Computed values

Compound  Space group  System  Method  Remark  Result
Sc3Se2S  No. 71  -1% uniaxial deformation along [001]  r2SCAN  -  volume 19 Å³ per atom
Ta3MoSi2C2  No. 156  -  MACE-MPA-0 (machine-learned potential)  -  elastic constant C44 152.1 GPa; Poisson's ratio (Hill average) 0.285; longitudinal speed of sound in a polycrystal 5.795 km/s; transverse speed of sound in a polycrystal 3.178 km/s; elastic Debye temperature 444.5 K
K2Ca2PAs  No. 99  -  HSE06  -  calculated smallest direct gap 2.334 eV
YGe3  No. 63  +1.6% isotropic strain within the (010) plane  r2SCAN-L  -  density of states within about 0.2 eV of the Fermi level 0.330 states/eV per atom
RbMgSbI6  No. 149  -  PET-OMat-S (machine-learned potential)  -  shear modulus (Hill average) 4.00 GPa; Young's modulus (Hill average) 10.47 GPa; elastic constant C11 20.20 GPa; elastic constant C12 9.28 GPa; elastic constant C13 5.91 GPa; elastic constant C33 8.72 GPa
LaTiAu2Ga  I-4m2  -  PET-MAD-S 1.6 (machine-learned potential)  -  volume 21 Å³ per atom
InSe3  No. 1  -  r2SCAN+D3(BJ)  doubtful  hole mass (harmonic mean over directions) 0.940 m_e
Pb2BO3Br  P321  -  SevenNet-0 (machine-learned potential)  -  shear modulus (Hill average) 11.03 GPa; Young's modulus (Hill average) 29.24 GPa; elastic constant C11 62.08 GPa; elastic constant C12 36.68 GPa; elastic constant C13 11.79 GPa; elastic constant C33 32.21 GPa